Calculated properties

ThMn2Al3 (30-31) [P6/mmm]; r2SCAN; surface formation energy 1.6 J/m^2
MgHfZn2 [Fm-3m]; r2SCAN; formation energy -0.2 eV/atom
YFe3Co2 [P6/mmm]; r2SCAN; μ0H_a (r2SCAN, self-consistent) -1.3 T; magnetic hardness parameter κ (self-consistent r2SCAN) 0.00; self-consistent r2SCAN energy-product limit 0 kJ/m³; magnetization μ_0M (r2SCAN) 1.45 T
Na6Cd2O2(O2)3 [P-6m2]; r²SCAN+rVV10; formation energy -1.2 eV/atom
FeBeSi (013) [Pnma], treated as non-magnetic; r2SCAN; surface formation energy 2.6 J/m^2
Au2RuSe3 [Pm]; r²SCAN+rVV10; formation energy -0.2 eV/atom
Be6SiC4 [P-4m2]; r2SCAN; V/N 7 A^3/atom
MnBe3 [I4/mmm]; r2SCAN (remark: the magnetic order is undecided); total magnetic moment per atom 0.1 μB per atom
BeAl2GeO6 [Pnma], treated as non-magnetic; HSE06; V/N 8 A^3/atom
LuAl3O6 [Pbca]; r2SCAN; crystallographic density D_x 5.40 g/cm3; energy relative to competing phases 73 meV atom⁻¹; cohesive energy E_c 6.62 eV/atom
GaAlO3 [R-3]; Slack's formula on r²SCAN's elastic constants; Slack-model lattice thermal conductivity κ_L at 300 K 23.4 W/m·K
Ta2Se5 [Pm]; r²SCAN+rVV10; crystallographic density D_x 7.48 g/cm3; energy relative to competing phases 22 meV atom⁻¹; cohesive energy E_c 5.13 eV/atom; electronic DOS g(E_F) 0.14 per eV per atom
TeO2 (tellurium(IV) oxide) [P42/mnm]; r2SCAN; total magnetic moment per atom 0.0 μB per atom
PdAsS [P213]; r²SCAN+DMFT at 600 K with a fixed double counting; percentage of magnetic-ion-derived states at the poorer edge of the DMFT gap E_g, reported as 0 if E_g is zero or set by a wide band 0.00 %
InMoO3 [C2/m]; r²SCAN+rVV10; crystallographic density D_x 5.42 g/cm3; energy relative to competing phases 94 meV atom⁻¹; cohesive energy E_c 5.28 eV/atom
Y2CuO4 [P21/c]; HSE06; calculated band-gap energy 2.9 eV
K2SnO3 [Pnma], (010) surface; r2SCAN; surface formation energy 0.5 J/m^2
La2Tc2O7 [Fd-3m]; HSE06; calculated band-gap energy 2.8 eV
CaTcSiO5 [C2/c]; r2SCAN; formation energy -2.7 eV/atom
Mo3Mn (103) [P4/nmm]; r2SCAN; vacuum work function 4.5 eV
NbV2Se2 [P-3]; r²SCAN+rVV10; calculated band-gap energy 0.0 eV
ScSbSe2 [P21/m]; r²SCAN+rVV10; V/N 28 A^3/atom
Ru2AgGe [Fm-3m]; r2SCAN; calculated band-gap energy 0.0 eV
ordered FeGe0.2Si0.8 [P-3m1]; r2SCAN; crystallographic density D_x 7.28 g/cm3; energy relative to competing phases 88 meV atom⁻¹; cohesive energy E_c 4.74 eV/atom; electronic DOS g(E_F) 0.14 per eV per atom
CeMnCo4 [F-43m]; r2SCAN; crystallographic density D_x 8.50 g/cm3; energy relative to competing phases 82 meV atom⁻¹; cohesive energy E_c 4.41 eV/atom; electronic DOS g(E_F) 1.56 per eV per atom
Mg2Ta2O5 [C2/m]; r2SCAN; crystallographic density D_x 8.44 g/cm3; energy relative to competing phases 136 meV atom⁻¹; cohesive energy E_c 6.42 eV/atom
HfO2 (hafnium dioxide) [P321]; r2SCAN; crystallographic density D_x 9.44 g/cm3; cohesive energy E_c 7.74 eV/atom [observed: HfO2 (phase not stated): cohesive energy 7.815 eV per atom (heats of formation); HfO2 (tetragonal, P42/nmc): density 10010 kg/m³]
PbSnSe3 [Pnma]; r²SCAN+rVV10; G 18 GPa; modulus of elasticity in tension 44 GPa
YNbO3 [Pbcn]; r2SCAN; formation energy -3.3 eV/atom
ScBi3As4 [P3m1]; r²SCAN+rVV10; total magnetic moment per atom 0.0 μB per atom
pyrochlore Y2Nb2O7, double counting: following, bands: pbesol, kelvin: 600; PBEsol+DMFT at 600 K, paramagnetic; DMFT-calculated electronic gap of the paramagnet 0.0 eV; DMFT mass renormalization 1.50; DMFT-calculated electronic heat capacity coefficient per f.u. 14.5 mJ/(mol K²); largest long-time local moment (z component, paramagnetic DMFT) 0.35 μB; largest equal-time local moment ⟨m_z²⟩^(1/2) from dynamical mean-field theory (DMFT) 1.45 μB
Fe3CoAl4 [P4/mmm], j: 0.65, double counting: fixed, bands: r2scan, kelvin: 600; r²SCAN+DMFT at 600 K with J = 0.65 eV and a fixed double counting, paramagnetic; DMFT-calculated electronic gap of the paramagnet 0.0 eV; largest long-time local moment (z component, paramagnetic DMFT) 0.87 μB; largest equal-time local moment ⟨m_z²⟩^(1/2) from dynamical mean-field theory (DMFT) 1.76 μB